DFT results

Formula & Space group & Method & Result \\
\hline
C12H36Cl2P4W & #121 & r²SCAN+rVV10 & magnetic moment at the W site 1.03 μB; magnetic moment at the Cl site 0.08 μB \\
Y5Sc2 & #15 & DFT-r2SCAN & magnetic moment at the Sc site 0.52 μB \\